{"formula": "orthorhombic In₂Al₂P₃As", "sg": "Fmm2", "case": "neutral As antisite on the In site (AsIn), 32-atom simulation cell, with respect to the elemental phases", "xc": "MS1", "remark": "doubtful: it includes the strain energy of another functional's geometry", "energy of formation [eV]": 2.0}
{"formula": "monoclinic Zr₄SiC₂", "sg": "P2₁/m", "case": "neutral C self-interstitial (Cᵢ), 28-atom simulation cell, with respect to the elemental phases", "xc": "r²SCAN", "energy of formation [eV]": 0.3}